Computed values

- Σ5 (310)[001] symmetric tilt grain boundary in rock-salt MgO: r2SCAN nearest-neighbor Mg-Mg distance 2.87 angstrom, d_min(Mg-O) 1.97 angstrom, nearest-neighbor O-O distance 2.89 angstrom